At the r2SCAN+rVV10 level, a slab model of the antipolar orthorhombic Pbca HfO₂ (010) surface (free-standing, 8 cation layers) (clean slab, indexed to a 10.0 × 5.2 × 5.0 Å bulk cell) (remark: not checked against measurements) shows a cation layer 1 effective coordination number (layers numbered from the surface, mean of top and bottom) of 5.2, a cation layer 2 effective coordination number (layers numbered from the surface, mean of top and bottom) of 6.7, a cation layer 3 effective coordination number (layers numbered from the surface, mean of top and bottom) of 6.9 and a cation layer 4 effective coordination number (layers numbered from the surface, mean of top and bottom) of 6.9.
According to r2SCAN + Landauer transport, the Σ9 (111)/(-1-15)[1-10] asymmetric tilt grain boundary in rock-salt TiN (remark: this method missed its lab check on pure metals' clean boundaries; a lower structure may exist; may not be converged) has an ASR (area-specific resistance) of 1.73 fΩ m², a mean reflection coefficient for electrons arriving from the (111) grain of 70.1 %, a mean reflection coefficient for electrons arriving from the (1̄1̄5) grain of 66.6 % and a Landauer conductance per unit cross-sectional area of 0.3948 ×10¹⁵ S/m².
At the r2SCAN on r2SCAN+rVV10 geometries level, an O atom (bonded to C) of intact adsorbed COS on adsorbate-free Si(100) with buckled Si-Si dimers in a p(2×2) arrangement (surface coverage 0.85 nm⁻²) (remark: partly dissociated, with a bond stretched by over 18%) shows a Bader atomic charge q(O) in the electronic ground state of -1.12 e.
At the r2SCAN ΔSCF level, a substitutional Zn dopant in C in No. 227 (charge -2, atom: C with 3 C at 1.49 Å and 1 Zn at 1.79 Å, 1.8 Å from the defect) (remark: such values missed their lab check) shows a C 1s core-level shift relative to the perfect crystal of -4.21 eV, an initial-state C 1s binding-energy shift with respect to the pristine crystal of -4.24 eV and a final-state contribution to the C 1s core-level shift relative to the perfect crystal of 0.03 eV.
At the binary-encounter-Bethe (BEB) theory on Hartree-Fock orbitals with an ωB97M-V threshold level, gaseous BBr3(NCMe) (name: (acetonitrile)tribromoboron) (remark: not checked against measurements) shows a total electron ionization cross section at 10 eV of 0.162 Å², a total electron ionization cross section at 12 eV of 1.60 Å², a total electron ionization cross section at 15 eV of 4.61 Å², a total electron ionization cross section at 20 eV of 9.19 Å², a total electron ionization cross section at 30 eV of 15.1 Å² and a total electron ionization cross section at 50 eV of 19.5 Å².
At the r2SCAN+rVV10 level, Be-Ge co-doped wurtzite AlN with 4.17% Be and 4.17% Ge on the cation sites (zero external stress, random alloy modelled by one Al₄₄Be₂Ge₂N₄₈ SQS, no domain walls) (remark: this method missed its lab check) shows a d33 piezoelectric coefficient of 4.8 pm/V, a d31 piezoelectric coefficient of -2.0 pm/V, a d15 piezoelectric coefficient of -2.4 pm/V and a d33,f piezo coefficient of a clamped thin film (c-axis direction) of 3.75 pm/V.
At the DFT (r2SCAN) level, a substitutional Si dopant in Zr in No. 194 (remark: not checked against measurements) shows an impurity formation energy of Si with μ_Si = E_bulk(Si) of -0.95 eV.
According to transition-state theory on rev-vdW-DF2//r2SCAN+rVV10, aniline adsorbed on amorphous InGaZnO4 with 6.9 OH per nm² (1.16 nm² cell) (remark: not checked against measurements; one patch of a glass that a learned potential made; the slab has a lower form) has an Arrhenius Ea for molecular desorption at 250 °C of 0.86 eV, a 150 °C rate constant for desorption as the intact molecule, as log10(k/s⁻¹) of 8.2, a 250 °C rate constant for desorption as the intact molecule, as log10(k/s⁻¹) of 10.2, a 350 °C rate constant for desorption as the intact molecule, as log10(k/s⁻¹) of 11.5 and a 450 °C rate constant for desorption as the intact molecule, as log10(k/s⁻¹) of 12.4.
According to DFT (r2SCAN), V_Si-mediated Ge_Si diffusion in fluorite-type CoSi₂ (path: the lowest for long-range travel) (remark: not checked against measurements) has an activation energy for migration of 1.91 eV.
At the rev-vdW-DF2 level, ring-C6 adsorbed on Ru(0001) (ring-C6: a ring of bare carbon atoms) (remark: this method missed its lab check) shows a ΔE_form (ref. CH₄(g) and H₂(g)) of 9.52 eV.
According to transition-state theory on ωB97M(2)//PBE0-D3(BJ), the gas-phase reaction Rh(thd)3 + NH3 → Rh(NH2)(thd)2 + Hthd (thd: 2,2,6,6-tetramethyl-3,5-heptanedionato) (remark: not checked against measurements; the saddle lies below the separated products; a lower saddle may have been missed; the barrier from the reactants' complex may be much higher) has a log10 of the pseudo-first-order rate coefficient (s⁻¹) at 200 °C under 100 Pa of the co-reactant of -11.0, a log10 of the pseudo-first-order rate coefficient (s⁻¹) at 300 °C under 100 Pa of the co-reactant of -8.6 and a log10 of the pseudo-first-order rate coefficient (s⁻¹) at 400 °C under 100 Pa of the co-reactant of -7.0.
At the r2SCAN+rVV10 level, wurtzite-structure GaN with 33.3% of its cation sites occupied by Sc ((0001) thin film under -2% biaxial strain, one quasirandom Ga₃₂Sc₁₆N₄₈ supercell) (remark: not checked against measurements) shows a longitudinal wave velocity along the c axis at constant electric displacement of 7.52 km/s.
According to PBE0-D3(BJ)//ωB97X-D3(BJ), the gas-phase dissociative electron attachment e⁻ + Ni(C2Me2)(CO)3 → Ni(CO)3⁻ + MeC≡CMe (C2Me2: 2-butyne) (remark: not checked against measurements) has a thermochemical threshold Eth(0 K) of -0.62 eV.
At the r2SCAN+rVV10 with PBEsol's Born charges and ε∞ level, the 8-formula-unit perovskite SrHfO₃ cell containing 1 Sc and 1 Nb in place of Hf atoms (lowest arrangement found, stress-free, space group P-1, pseudocubic axes a ≤ b ≤ c, single domain at 0 K and fixed strain) (remark: not checked against measurements) shows a dielectric constant along b between fields of ±1 MV/cm of 34.3, a field-induced polarization along b at 1 MV/cm of 2.95 μC/cm² and an ESD at 1 MV/cm along b of 1.47 J/cm³.
At the ωB97M-V//ωB97X-D3(BJ) level, the gas-phase dissociative electron attachment e⁻ + HfCl4(OMe2) → HfCl3(OMe2)⁻ + Cl (remark: not checked against measurements) shows a thermochemical threshold Eth(0 K) of 4.33 eV.
According to LDA on r2SCAN+rVV10 geometries, a polar o-phase (Pca21) ZrO₂ (110) film with 12 layers of metal ions and vacuum on both sides (polar axis along c, clean surfaces) (remark: not checked against measurements) has a surface energy (mean of both faces) of 1.73 J/m2, an energy with respect to the bulk monoclinic (P21/c) phase of 373.8 meV per cation, a bulk energy of the parent phase with respect to monoclinic P21/c bulk of 40.1 meV per cation and an abs. face-to-face vacuum-level offset of 0.01 eV.
According to r2SCAN ΔSCF on r2SCAN+rVV10 geometries, a Mg atom (bonded to 10 C, and to O of the surface) of intact adsorbed Mg(EtCp)2 on hydroxylated α-cristobalite SiO₂(101) (single silanols, 4.9 OH/nm²) (surface coverage 0.61 nm⁻²) (remark: not checked against measurements) has a core-level Mg 2p3/2 binding-energy shift (relative to Mg bonded to 10 C in gaseous Mg(EtCp)2) of -0.29 eV, an initial-state part of the Mg 2p3/2 shift (relative to Mg bonded to 10 C in gaseous Mg(EtCp)2) of 0.16 eV and a final-state (screening) part of the Mg 2p3/2 shift (relative to Mg bonded to 10 C in gaseous Mg(EtCp)2) of -0.45 eV.
At the B2GP-PLYP-D3(BJ)//ωB97X-D3(BJ) level, the gas-phase ion-pair formation e⁻ + BCl(NEt2) → BCl⁻ + NEt2⁺ (rearranged) + e⁻ (remark: not checked against measurements) shows a thermochemical threshold Eth(0 K) of 8.89 eV.
At the ωB97M-V//ωB97X-D3(BJ) level, the electron-induced loss of a singly charged iodine cation from gas-phase CBrI₂ leaving neutral CBrI and 2 free electrons (remark: not checked against measurements) shows a thermochemical threshold Eth(0 K) of 12.09 eV.
At the HISS level, an O vacancy near the interface of SiO2 on Si(111) (5.6 Å into the amorphous SiO2 from interface 2, at a site bonded to 2 Si) (remark: one site in one model; one charge is only metastable; the same calculation in HSE06 missed its lab check) shows an E(+2/0) − EV, with EV of Si of -1.01 eV and an E(+1/0) − EV, with EV of Si of -2.07 eV.
According to DFT (r2SCAN), a Zn atom (bonded to 4 O; 3.00 Å from the defect) at interstitial H (charge -1; as H on metal; nearest metals Zn at 1.8 Å, In at 1.9 Å, Zn at 2.0 Å, Zn at 3.0 Å and In at 3.1 Å) in amorphous In-Zn oxide (In:Zn = 1:1) (remark: not checked against measurements; a learned potential made the glass; it may ionize in a larger cell; usually not the lowest form at this charge; without the cell's charged background, about 0.2 eV higher per unit of positive charge; with the core hole its sign may differ) has an initial-state Zn 1s core-level binding energy shift relative to the Zn average in the defect-free film of -0.24 eV and an initial-state Zn 1s core-level shift (CLS) from the same atom's binding energy in the pristine structure of 0.01 eV.
At the ωB97M-V//ωB97X-D3(BJ) level, gaseous SnH2(NHMe2) (name: (dimethylamine)dihydridotin) shows a contribution of tin 5p atomic orbitals to the molecular orbital that loses an electron on vertical ionization of 57 %, a contribution of tin 5s atomic orbitals to the molecular orbital that loses an electron on vertical ionization of 23 %, a contribution of hydrogen 1s atomic orbitals to the molecular orbital that loses an electron on vertical ionization of 17 % and a root-mean-square orbital radius r_rms of the electron removed by vertical ionization of 1.8 Å.
At the ωB97M-V//ωB97X-D3(BJ) level, gaseous Ga(C5Me5) (name: (pentamethylcyclopentadienyl)gallium) (remark: a structure keeps a stray imaginary mode) shows a cation relaxation energy (E_relaxed − E_neutral geometry) of -0.45 eV.
At the r2SCAN+rVV10 level, the reaction SiMe3Cl → C3H8ClSi* + H* (by C-H scission; SiMe3Cl = chlorotrimethylsilane) on clean Mo(110) (A = 1.12 nm² per cell) shows a dTS(C–H) of the bond cleaved in the reaction of 1.47 Å and a lower limit of the transition-state imaginary frequency of 1090 1/cm.
According to r2SCAN+rVV10, indium-doped zinc blende Al₀.₈₃Sc₀.₁₇N, 16.7 at.% on the cation sublattice (zero stress, one Al₃₂Sc₈In₈N₄₈ special quasirandom structure (SQS)) has an effective coordination of Al atoms of 4.0, a mean bond distance of Al to its bonded neighbours of 1.910 Å, an effective coordination of Sc atoms of 4.0, a mean bond distance of Sc to its bonded neighbours of 2.068 Å, an effective coordination of In atoms of 4.0 and a mean bond distance of In to its bonded neighbours of 2.129 Å.
According to scalar-relativistic LDA, an isolated neutral Zr–Nb atom pair (lowest-lying state found, measured from the free-atom dissociation limit) (remark: not checked against measurements) has an energy relative to the separated atoms at R = 0.7 Å of 797.7 eV, an energy relative to the separated atoms at R = 0.8 Å of 491.9 eV, an energy relative to the separated atoms at R = 0.9 Å of 302.6 eV, an energy relative to the separated atoms at R = 1 Å of 185.9 eV, an energy relative to the separated atoms at R = 1.1 Å of 113.2 eV and an energy relative to the separated atoms at R = 1.2 Å of 68.36 eV.
At the HSE06 (relaxed in HSE06) level, amorphous indium gallium zinc oxide (In:Ga:Zn = 2:1:1 in atomic ratio) with interstitial oxygen (average over sites) (remark: a learned potential made the glass; not checked against measurements, and a related check on crystals missed) shows an effective electron–electron correlation energy U of -0.84 eV.
At the DFT (LDA) level, a 0°-aligned H-MoTe₂ homobilayer with the top layer's anions over the bottom layer's cations (AbA BcB) (stacking read from the bottom up, capitals denote anions, electrostatically doped in a symmetric double-gate geometry, carrier temperature 300 K, ions clamped) (remark: not checked against measurements) shows a layer-resolved hole fraction (layer 1 from the bottom, nh = 3×10¹³ cm⁻²) of 0.45, a layer-resolved hole fraction (layer 2 from the bottom, nh = 3×10¹³ cm⁻²) of 0.55, a layer-resolved hole fraction (layer 1 from the bottom, nh = 1×10¹³ cm⁻²) of 0.46, a layer-resolved hole fraction (layer 2 from the bottom, nh = 1×10¹³ cm⁻²) of 0.54, a layer-resolved hole fraction (layer 1 from the bottom, nh = 0.3×10¹³ cm⁻²) of 0.46 and a layer-resolved hole fraction (layer 2 from the bottom, nh = 0.3×10¹³ cm⁻²) of 0.54.
At the r2SCAN+rVV10 level, a single Mo adatom on Cu(111) with Sn in a quarter of its top layer (remark: functionals disagree on its spin; the added element's arrangement is assumed) shows a shortest adatom–Cu bond length at the saddle point of the hop with the lowest activation energy of 2.43 Å, a vertical distance above the clean surface's outermost atom at the saddle of the minimum-barrier hop of 1.49 Å, a q_Bader(TS), lowest-barrier hop of 0.41 e and a Hirshfeld spin moment (absolute value) of the diffusing adatom at the top of the lowest hopping barrier of 3.84 Bohr magnetons.
At the DFT (LDA) level, polar orthorhombic (Pca21) HfO₂ with Sr on 3.12% of the cation sites and compensating vacancies on 1.56% of the O sites ((111) film, +2% biaxial strain, Hf₃₁SrO₆₃ SQS cell, single domain, axis 1 = long axis, axis 3 ∥ P (fluorite reference)) (remark: not checked against measurements) shows an elastic constant C44 of 85 GPa, an elastic constant C55 of 76 GPa and an elastic constant C66 of 112 GPa.
According to rev-vdW-DF2//r2SCAN+rVV10, Cl/Ge(100)-(2×1) (atomic adsorption, each dimer precovered with one OH and one H, all OH on one side of the row) (coverage of 0.78 nm⁻²) (remark: not checked against measurements; a self-trapped state could be lower; the gap nearly closes, so it's sensitive to the cell and method) has an adsorption energy (negative if bound) of -2.29 eV and an adsorption energy with respect to 1/2 Cl₂(g) of -0.87 eV.
According to r2SCAN-D4//ωB97X-D3(BJ), the gas-phase dissociative electron attachment e⁻ + SnFBr2 → SnBr2⁻ + F (remark: not checked against measurements) has a thermochemical threshold Eth(0 K) of 1.39 eV.